{"formula": "GaSb", "xc": "derived from the RPA on a second structure type (on r2SCAN's orbitals)", "absolute value of the energy difference with respect to the NaCl-type structure in the random-phase approximation [meV atom⁻¹]": 276}
{"formula": "AcP", "sg": "P63/mmc, no. 194", "xc": "derived from the RPA on a second structure type (on r2SCAN's orbitals)", "absolute value of the energy difference with respect to the NaCl-type structure in the random-phase approximation [meV atom⁻¹]": 250}